intermetallic WMoRu6 [P-6m2, hexagonal] | DFT (PBE) | theoretical density: 12.89 g cm⁻³ | average nearest-neighbor distance: 2.696 angstrom | cell length a: 5.499 angstrom | lattice parameter c: 4.361 angstrom | average distance from the Ru site to its 12 nearest neighbors: 2.723 angstrom
C3 Ge2 [R-3m, rhombohedral] | DFT (r2SCAN) | theoretical density: 5.623 g cm⁻³ | average nearest-neighbor distance: 1.788 angstrom | cell length a: 2.621 angstrom | lattice parameter c: 54.00 angstrom | average distance from the C site to its 4 nearest neighbors: 1.667 angstrom
Al1 Fe2 Si1 [Fm-3m, cubic] | DFT (PBEsol) | theoretical density: 6.483 g cm⁻³ | average nearest-neighbor distance: 2.403 angstrom | cell length a: 5.549 angstrom | average distance from the Si site to its 8 nearest neighbors: 2.403 angstrom
B7 N8 Sc1 [P-6m2, hexagonal] | r²SCAN+D3(BJ) | theoretical density: 2.453 g cm⁻³ | average nearest-neighbor distance: 1.549 angstrom | cell length a: 2.683 angstrom | lattice parameter c: 25.27 angstrom | average distance from the Sc site to its 3 nearest neighbors: 1.549 angstrom
Br2 Cs1 I2 Rb3 [I4/mmm, tetragonal] | DFT (PBE) | theoretical density: 3.296 g cm⁻³ | average nearest-neighbor distance: 3.634 angstrom | cell length a: 7.429 angstrom | lattice parameter c: 14.66 angstrom | average distance from the I site to its 6 nearest neighbors: 3.698 angstrom
P1 S4 Sc1 [I-4, tetragonal] | DFT (PBE) | theoretical density: 2.206 g cm⁻³ | average nearest-neighbor distance: 2.137 angstrom | cell length a: 6.070 angstrom | lattice parameter c: 8.343 angstrom | average distance from the Sc site to its 4 nearest neighbors: 2.503 angstrom
As3 B1 Ga6 Sb4 [R3m, rhombohedral] | DFT (PBE) | theoretical density: 5.275 g cm⁻³ | average nearest-neighbor distance: 2.476 angstrom | cell length a: 4.163 angstrom | lattice parameter c: 71.79 angstrom | average distance from the B site to its 4 nearest neighbors: 2.401 angstrom
O5 Sb1 Ta1 [Cmmm, orthorhombic] | DFT (PBE) | theoretical density: 6.451 g cm⁻³ | average nearest-neighbor distance: 1.948 angstrom | cell length a: 3.910 angstrom | lattice parameter b: 13.08 angstrom | lattice parameter c: 7.706 angstrom
intermetallic Pd4In5Ga3 [P-43m, cubic] | DFT (r2SCAN) | theoretical density: 8.279 g cm⁻³ | average nearest-neighbor distance: 2.681 angstrom | cell length a: 6.236 angstrom | average distance from the Pd site to its 8 nearest neighbors: 2.701 angstrom
alpha-quartz GeO2 [P3221] | DFT (PBE) | theoretical density: 4.031 g cm⁻³ | average nearest-neighbor distance: 1.766 angstrom | cell length a: 5.089 angstrom | lattice parameter c: 5.766 angstrom | shortest interatomic distance involving Ge: 1.766 angstrom; vs experimental value: density = 4.228 g/cm³ (hexagonal, α-quartz type), a = 4.987, c = 5.652 Å (α-quartz type, 299 K)
MgCu2 [I4/mmm], -1.5% uniaxial strain along [100] | DFT (PBE) | theoretical density: 5.802 g cm⁻³ | average nearest-neighbor distance: 2.602 angstrom | minimum distance from Cu to its nearest neighbors: 2.539 angstrom | strain averaged over the two transverse directions: 0.869 %; vs experimental value: unstrained MgCu2 (phase not stated): density = 5.8317 g/cm³ (single crystal, 80 K)
Au2Pd2SnSb (gold palladium tin antimonide) [Pmm2, orthorhombic] | DFT (PBEsol) | theoretical density: 11.20 g cm⁻³ | average nearest-neighbor distance: 2.668 angstrom | cell length a: 4.437 angstrom | lattice parameter b: 4.850 angstrom | lattice parameter c: 11.67 angstrom | average distance from the Pd site to its 4 nearest neighbors: 2.702 angstrom
NbMoCSi [R3m] | DFT (r2SCAN) | theoretical density: 6.974 g cm⁻³ | average nearest-neighbor distance: 2.273 angstrom | cell length a: 3.130 angstrom | lattice parameter c: 19.27 angstrom | average distance from the Nb site to its 3 nearest neighbors: 2.174 angstrom
intermetallic NbTaMo2 [Fm-3m, cubic], under biaxial strain of -1% in the (001) plane | DFT (PBEsol) | theoretical density: 12.03 g cm⁻³ | average nearest-neighbor distance: 2.754 angstrom | minimum distance from Ta to its nearest neighbors: 2.754 angstrom | longest Ta–X distance (X = first-shell neighbor): 2.754 angstrom | out-of-plane strain ε_⊥ for the (001) orientation: 0.794 %
intermetallic TaMo3 [Cmmm, orthorhombic] | DFT (PBEsol) | theoretical density: 12.27 g cm⁻³ | average nearest-neighbor distance: 2.703 angstrom | cell length a: 3.164 angstrom | lattice parameter b: 4.508 angstrom | lattice parameter c: 8.897 angstrom | average distance from the Mo site to its 8 nearest neighbors: 2.735 angstrom
Rb5NaSe3 [P-62m] | DFT (PBE) | theoretical density: 2.972 g cm⁻³ | average nearest-neighbor distance: 3.185 angstrom | cell length a: 9.360 angstrom | lattice parameter c: 5.062 angstrom | average distance from the Na site to its 3 nearest neighbors: 2.773 angstrom
zinc-blende GaN [F-43m, cubic], external pressure of 10 GPa | DFT (PBEsol) | theoretical density: 6.417 g cm⁻³ | average nearest-neighbor distance: 1.916 angstrom | shortest interatomic distance involving Ga: 1.916 angstrom; vs experimental value: GaN (zincblende, F-43m) at ambient pressure: density = 6.095 g/cm³
rock-salt AgF [Fm-3m, cubic] | DFT (PBEsol) | theoretical density: 7.212 g cm⁻³ | average nearest-neighbor distance: 2.444 angstrom | cell length a: 4.889 angstrom | average distance from the F site to its 6 nearest neighbors: 2.444 angstrom; vs experimental value: density = 7.076 g/cm³ (rock salt (B1)), a = 4.93 Å (NaCl type)
Na2 O3 Sb2 Se1 [Imm2, orthorhombic] | DFT (PBE) | theoretical density: 4.294 g cm⁻³ | average nearest-neighbor distance: 2.299 angstrom | cell length a: 4.569 angstrom | lattice parameter b: 4.632 angstrom | lattice parameter c: 15.22 angstrom | mean distance between the Sb site and its first-shell neighbors: 2.282 angstrom
3R-CuAlO2 | DFT (PBE) | theoretical density: 5.300 g cm⁻³ | average nearest-neighbor distance: 2.039 angstrom | cell length a: 2.834 angstrom | lattice parameter c: 16.55 angstrom | average distance from the Cu site to its 6 nearest neighbors: 2.400 angstrom; vs experimental value: density = 5.104 g/cm³ (rhombohedral, X-ray), a = 2.858, c = 16.958 Å (delafossite)
AlB2-type TiB2 | DFT (PBE) | theoretical density: 4.490 g cm⁻³ | average nearest-neighbor distance: 1.961 angstrom | cell length a: 3.033 angstrom | lattice parameter c: 3.227 angstrom | average distance from the Ti site to its 12 nearest neighbors: 2.381 angstrom; vs experimental value: density = 4.5 g/cm³ (whisker), a = 3.03 Å
B2 ScAl [Pm-3m], -0.5% biaxial strain in the (001) plane | DFT (PBEsol) | theoretical density: 3.201 g cm⁻³ | average nearest-neighbor distance: 2.894 angstrom | minimum distance from Sc to its nearest neighbors: 2.894 angstrom | longest Sc–X distance (X = first-shell neighbor): 2.894 angstrom | out-of-plane strain ε_⊥ for the (001) orientation: 0.773 %
PdNiSi (palladium nickel silicide) [F-43m, cubic] | DFT (PBEsol) | theoretical density: 7.586 g cm⁻³ | average nearest-neighbor distance: 2.395 angstrom | cell length a: 5.530 angstrom | average distance from the Pd site to its 4 nearest neighbors: 2.395 angstrom
Ag6 C1 S1 [P-6m2, hexagonal] | DFT (PBE) | theoretical density: 8.210 g cm⁻³ | average nearest-neighbor distance: 2.466 angstrom | cell length a: 4.521 angstrom | lattice parameter c: 7.901 angstrom | average distance from the S site to its 5 nearest neighbors: 2.610 angstrom